Computed values

Task: estimate the MS0 result for Cs2SnTe4Zn2 in C2/m, no. 12.
Answer: volume 36.4 Å³/atom

Task: estimate the vdW-DF3-opt2 result for Sc2HfAg in P4/mmm.
Answer: volume 20.9 Å³/atom